HSE06 hybrid DFT gives FeNa2H2F8 (C2/m) a sizes of the largest moments within atomic spheres (Fe) of 3.28 μB and a sizes of the largest moments within atomic spheres (F) of 0.10 μB.